{"compound": "Si(111):Cl", "system": "reaction SiH2(g) + Cl* → SiH2Cl* (insertion in a surface bond) at a surface Si atom, A = 1.15 nm² per surface cell", "method": "r²SCAN+rVV10", "remark": "not checked against measurements; a structure isn't fully relaxed; other bonds change too", "precursor-state adsorption energy before reaction (negative = bound) [eV]": -0.71}
{"compound": "the reaction SiN(C(CH3)(NCH3))(CH3)* → Me-amd* + Si* on Sc/Si-terminated ScSi(010) (axes c < a < b)", "system": "Me-amd: N,N'-dimethylacetamidinate", "method": "r²SCAN+rVV10//rev-vdW-DF2", "remark": "not checked against measurements; the program warned about an electronic state", "reaction energy with each species adsorbed separately [eV]": -1.27}
{"compound": "amorphous oxide with a metal composition of In:Ga:Zn = 4:2:3", "system": "O atom (bonded to 2 In and 1 Ga at 1.84 to 2.14 Å), defect-free, melt-quenched sample 2", "method": "DFT-r2SCAN", "remark": "such values missed their lab check; a learned potential made the glass; the sign means little, as η is near 1", "¹⁷O quadrupolar coupling constant C_Q [MHz]": -3.36, "η (EFG)": 0.90}
{"compound": "Os (hcp) bicrystal with a (20-25) symmetric tilt boundary, rotation axis [1-210]", "method": "DFT-r2SCAN", "remark": "not checked against measurements; a lower structure may exist; the cut leaves faces that lie above the crystal's plain ones; may depend on the cell's size", "work of separation into two free surfaces [J m⁻²]": 6.21}
{"compound": "SiH4 adsorbed on the clean m-ZrO2(-111) surface", "system": "coverage 0.75 per nm², reacted: split into SiH3 (on O) and H (on Zr), 1 Si-H bond opened", "method": "r²SCAN+rVV10", "remark": "not checked against measurements; other products may be lower", "reactive adsorption energy from the gas (negative if exothermic) [eV]": -0.81}
{"compound": "Me2NNH2 adsorbed on bare Cu(111)", "system": "molecular adsorbate, areal density 1.14 nm⁻²", "method": "vdW-DF2", "shortest N_ads–Cu_surf bond distance [angstrom]": 2.40}
{"compound": "bare α-Al2O3(0001)", "system": "surface Al atom (bonded to 3 O, and to Cl of the adsorbate; 0.3 Å above the adsorbate-free surface's top heavy atom) beside reacted SiCl4 (split into Cl3Si (on Al and O) and Cl (on Al)), coverage 0.73 per nm²", "method": "r²SCAN ΔSCF on r²SCAN+rVV10 geometries", "remark": "its lab check passed, but had no case like this; other products may be lower", "Al 2p3/2 core-level shift with respect to the substrate line [eV]": 0.23, "ΔBE_initial(Al 2p3/2) vs. substrate peak [eV]": -0.08, "Al 2p3/2 XPS shift due to final-state effects, measured from the substrate's own peak [eV]": 0.31}
{"compound": "AlN(0001), with NH2 on three in four of the top Al atoms and NH3 on the rest, after replacing 1.0 NH2 per nm² by Cl", "system": "1.00 nm² cell", "method": "rev-vdW-DF2//r²SCAN+rVV10", "remark": "the polar slab has an unscreened field", "vacuum level shift relative to the unmodified surface, referenced to the electrostatic potential deep in the slab [eV]": 0.51}
{"compound": "bond scission of adsorbed CHCHCHC that gives CHCHC* and CH* on the Si-terminated (110) surface of Mo3Si", "method": "rev-vdW-DF2", "breaking C–C bond length in the transition state [angstrom]": 2.03, "transition-state imaginary-mode wavenumber with immobile slab atoms, sign dropped [cm^-1]": 426, "net adsorbate charge at the transition state from Bader analysis [e]": -2.67, "ZPE difference between transition state and initial state [eV]": -0.08}
{"compound": "(110) surface of molybdenum with a 2×1 superstructure of oxygen in threefold hollows at half-monolayer coverage", "system": "surface Mo atom (bonded to 2 O and 10 Mo, and to C of the adsorbate; 1.2 Å below the adsorbate-free surface's top heavy atom) beside reacted W(CO)6 (split into C5O5W (on Mo and O) and CO (on Mo)), at a coverage of 0.89/nm²", "method": "r²SCAN ΔSCF on r²SCAN+rVV10 geometries", "remark": "its lab check passed, but had no case like this; other products may be lower", "Mo 3d5/2 core-electron binding energy (CEBE) from EF on a scale anchored to one measured line [eV]": 228.20, "Mo 3d5/2 core-level shift with respect to the substrate line [eV]": 0.30, "ΔBE_initial(Mo 3d5/2) vs. substrate peak [eV]": 0.36, "Mo 3d5/2 XPS shift due to final-state effects, measured from the substrate's own peak [eV]": -0.06}
{"compound": "reaction Sc(cyclo[C(CH2)CHCHCHCH])(MeCp)* → Sc(MeCp)* + cyclo[C(CH2)CHCHCHCH]* on Al/Sc-terminated Al3Sc(111)", "method": "rev-vdW-DF2", "remark": "this method missed its lab check; DFT didn't follow the whole path", "barrier height from the adsorbed reactant to the transition state [eV]": 0.64}
{"compound": "gallium(III) nitride (GaN)", "system": "nearest-neighbor V_Ga–Ge_Ga pair, charge 0, spin 1, about C1 symmetry, nucleus: Ga with 4 N at 1.92 to 1.95 Å, 1.92 Å from the atom with the most spin, the lower in isotropic coupling's size of 2 such", "method": "DFT-HSE06", "remark": "the isotropic part lacks core polarization", "A_iso(⁶⁹Ga) [MHz]": -51.4, "Ga-69 dipolar hyperfine constant A_dip (A∥ = A_iso + 2A_dip) [MHz]": 0.48}
{"compound": "triclinic ordered Hf0.5Zr0.5O2", "space_group": "P-1, no. 2", "system": "Au_Zr, alloy with an ordered atomic arrangement", "method": "DD-RSH-CAM", "nearest-neighbour Au–O distance, charge state +1 [angstrom]": 1.93, "magnitude of the Au displacement from its lattice site for defect charge +1 [angstrom]": 0.29, "nearest-neighbour Au–O distance, charge state -1 [angstrom]": 1.93, "magnitude of the Au displacement from its lattice site for defect charge -1 [angstrom]": 0.80, "nearest-neighbour Au–O distance, charge state -2 [angstrom]": 2.05, "magnitude of the Au displacement from its lattice site for defect charge -2 [angstrom]": 0.68}
{"compound": "gas-phase reaction Al(Me-amd)(C2H5)2 → AlH(Me-amd)(C2H5) + C2H4", "system": "Me-amd: N,N'-dimethylacetamidinate", "method": "PBE0-D3(BJ)", "remark": "the same calculation in ωB97M-V missed its lab check on main-group barriers", "activation enthalpy of an individual reaction step at 298 K [kJ mol⁻¹]": 196.1, "entropy of activation at 298 K and 1 bar for a single step [J/(mol K)]": -15}
{"compound": "bare amorphous InGaZnO4", "system": "surface Zn atom (bonded to 3 O, and to N of the adsorbate; 1.5 Å below the adsorbate-free surface's top heavy atom) beside intact adsorbed Hf(NMe2)4, coverage 0.86 per nm²", "method": "PBEsol ΔSCF on r²SCAN+rVV10 geometries", "remark": "its lab check passed, but had no case like this; one small patch, and a learned potential made the glass; partly dissociated, with a bond stretched by over 18%; its calibration, in a metal, may not carry over", "BE(Zn 2p3/2) relative to E_vac of the surface prior to adsorption (single-line experimental calibration) [eV]": 1027.28}
{"compound": "a-SiO2 (4.1 OH/nm²)", "system": "(cyclopentadienyl)tris(dimethylamido)hafnium adsorbed on a full inhibitor layer of 1,2,4-triazole (bound by triazole + OH* → C2H2N3* + H2O; 3.4 per nm²), less one molecule per cell,, 10 Pa gas pressure, 1.45 nm² cell", "method": "transition-state theory on HSE06-D3(BJ)//r²SCAN+rVV10", "remark": "not checked against measurements; one patch of a glass that a learned potential made; the slab has a lower form; with estimated vibrations", "lg θeq for molecular adsorption at 250 °C, with no reactions considered": -6.7}
{"compound": "gas-phase dissociative electron attachment e⁻ + HfCpBr2 → HfCpBr + Br⁻", "method": "B2GP-PLYP-D3(BJ)//ωB97X-D3(BJ)", "remark": "not checked against measurements; a ground state's spin is unsure", "thermochemical threshold at 0 K [eV]": 1.45}
{"compound": "reaction of adsorbed TiCl2 with adsorbed H to form adsorbed TiCl and HCl on the Si-terminated (210) surface of TiSi (lattice constants b < c < a)", "method": "harmonic transition-state theory on rev-vdW-DF2", "remark": "this method missed its lab check on barriers; a stray imaginary mode, so a lower structure may lie near; no saddle was found on the path", "base-10 logarithm of the per-site forward rate constant in s⁻¹ at 200 °C and unit coverages": -12.2, "base-10 logarithm of the per-site forward rate constant in s⁻¹ at 300 °C and unit coverages": -7.2, "base-10 logarithm of the per-site forward rate constant in s⁻¹ at 400 °C and unit coverages": -3.6, "log10 of the reverse rate coefficient in s⁻¹ per surface site at 300 °C, for unit coverages of the reacting species": 12.3}
{"compound": "amorphous Si3N4 with 4.3 NH2 and 4.3 NH per nm²", "system": "reaction [C2H2N3]* + Hf(NMe2)4 → NMe2* + [C2H2N3]Hf(NMe2)3 (Hf(NMe2)4 = tetrakis(dimethylamido)hafnium) at a full inhibitor layer of 1,2,4-triazole (bound by triazole + NH2* → C2H2N3* + NH3; 3.4 per nm²), 1.16 nm² cell, gas at 10 Pa", "method": "transition-state theory on HSE06-D3(BJ)//r²SCAN+rVV10", "remark": "not checked against measurements; its edge-sharing tetrahedra may be unusually reactive; one patch of a glass that a learned potential made; the slab has a lower form; with estimated vibrations", "log10 of the surface reaction rate constant relative to the adsorbed state, k in s⁻¹, T = 250 °C": -5.1}
{"compound": "dissociative attachment process e + BCl(PH3) → Cl⁻ + B(PH3) in the gas phase", "method": "CCSD(T)//ωB97X-D3(BJ)", "remark": "not checked against measurements; a ground state's spin is unsure; the neutral has a lower form", "thermochemical threshold at 0 K [eV]": 1.31}
{"compound": "hexagonal NbRh3", "space_group": "P63/mmc, no. 194", "system": "cell and coordinates from the r²SCAN meta-GGA", "method": "r²SCAN + SOC + Boltzmann transport with a constant mean free path", "remark": "not checked against measurements", "transverse ordinary magnetoresistance Δρ/ρ0 (three-axis mean, B × mean free path = 100 T·nm) [%]": 1.9, "transverse ordinary magnetoresistance Δρ/ρ0 (three-axis mean, B × mean free path = 1000 T·nm) [%]": 33, "orbital contribution to the longitudinal magnetoresistance at Bλ = 100 T nm, averaged over x, y and z [%]": 0.35, "orbital contribution to the longitudinal magnetoresistance at Bλ = 1000 T nm, averaged over x, y and z [%]": 5.1}
{"compound": "a free-standing (101) film of 6 cation layers cut from tetragonal (P42/nmc) HfO2", "system": "indexed on a 3.6 × 3.6 × 5.2 Å cell, bare, doped with 1 Al for Hf and 1 F for O per 45 Å² cell, dopants in the second cation layer", "method": "r²SCAN+rVV10", "remark": "not checked against measurements; the doped film is only metastable", "avg. effective CN of Al": 5.7, "average length of the bonds formed by aluminum [angstrom]": 1.919, "average Bader effective charge of Al [e]": 2.53, "mean number of cations bound to F": 2, "average length of the bonds formed by fluorine [angstrom]": 2.140, "average Bader effective charge of F [e]": -0.87}
{"compound": "interstitial H near the interface of amorphous Al2O3 on amorphous InGaZn4O7", "system": "1.7 Å into the amorphous InGaZn4O7 from interface 2, bonded to 1 O at charge +1, bonded to 2 Zn at charge -1", "method": "DFT-HSE06", "remark": "one site in one model; a metastable level; the glass itself may hold the carrier; this method missed its lab check; includes rebonding", "E − EV of amorphous InGaZn4O7 for the vertical 0 → -1 transition [eV]": 3.01, "relaxation energy after the vertical transition from charge 0 to -1 [eV]": 1.52, "E − EV of amorphous InGaZn4O7 for the vertical -1 → 0 transition [eV]": 0.35, "relaxation energy after the vertical transition from charge -1 to 0 [eV]": 1.13, "mass-weighted structural difference between the equilibrium geometries in charge states 0 and -1 [amu^½ Å]": 6.9}
{"compound": "monoclinic hafnium dioxide", "system": "nearest-neighbor H_i–Y_Hf pair, charge 0, atom: Y with 7 O at 2.15 to 2.35 Å and 1 H at 2.71 Å, part of the defect", "method": "r²SCAN ΔSCF", "remark": "such values missed their lab check, which had only other elements", "Y 3d binding energy minus that of yttrium substituting for hafnium in charge state -1 [eV]": 0.44, "Y 3d BE shift due to initial-state effects, relative to the Y-on-Hf defect at q = -1 [eV]": 0.42, "Y 3d XPS shift due to final-state effects (referenced to yttrium substituting for hafnium in the -1 charge state) [eV]": 0.02}